DFT results

## α-cristobalite SiO2(101) with a single-silanol density of 4.9 nm⁻², band of the Si-O stretch of OH bonded to Si (mixed with the motion of the slab's own bonds; the higher in wavenumber of 2 such; one mode per cell) at the reacting site after the step O-H* + SiMe2(NMe2)2 → O-SiMe2(NMe2)* + HNMe2, 1.6 nm² surface cell
PBEsol results
remark: the product may have lower forms
bond length averaged over the stretching bonds: 1.624 Å

## Ti2CN (space group I41/amd), neutral N vacancy, removed N referred to the pure element
PBEsol on rescaled r2SCAN geometries results
remark: not checked against measurements
defect formation enthalpy ΔHf: 2.81 eV

## aqueous conversion of [CeCl2(H2O)7]⁺ (capped square antiprismatic, doublet) to [CeCl2(H2O)6]⁺ (square antiprismatic, doublet), balancing H2O in the liquid state
r2SCAN-D4/SMD//B3LYP-D4 with no outer waters results
remark: not checked against measurements; Ce's f orbital was held fixed, which can move it by several kJ/mol
standard Gibbs free energy change at 25 °C: 2.7 kJ mol⁻¹

## gas-phase reaction BCl2(OSiH3) → BCl2 + OSiH3
CCSD(T)//PBE0-D3(BJ) results
remark: not checked against measurements
bond dissociation enthalpy, ΔH_298: 624.5 kJ mol⁻¹